DFT results

We ran HSE06 on r²SCAN geometries on an O atom (bonded to 3 In and 1 Ga at 1.84 to 2.54 Å) in low-density a-InGaZnO4 (ρ = 5.24 g/cm³) (quenched structure 8, no defects) (remark: such values missed their lab check; a learned potential made the glass) and found that its quadrupole coupling C_Q of ¹⁷O is -2.75 MHz.